Calculated properties

At the spin-polarised G0W0@r²SCAN (with PBE+U's spin-orbit coupling added) level, Ni$_{4}$ZnO$_{5}$ (space group #12) shows a splitting of the conduction edge between the spins by G0W0 from r2SCAN with spin-orbit coupling of 0.00 eV, a band gap by G0W0 from r2SCAN with spin-orbit coupling of 3.34 eV and a margin from the conduction edge up to the lowest empty d level by G0W0 from r2SCAN with spin-orbit coupling of 0.44 eV.

At the spin-polarised G0W0@r²SCAN (with PBEsol+U's spin-orbit coupling added) level, LiFe(PO4)(OH) (space group P-1) shows a splitting of the conduction edge between the spins by G0W0 from r2SCAN with spin-orbit coupling of 0.00 eV, a band gap by G0W0 from r2SCAN with spin-orbit coupling of 4.12 eV and a margin from the conduction edge up to the lowest empty d level by G0W0 from r2SCAN with spin-orbit coupling of 0.00 eV.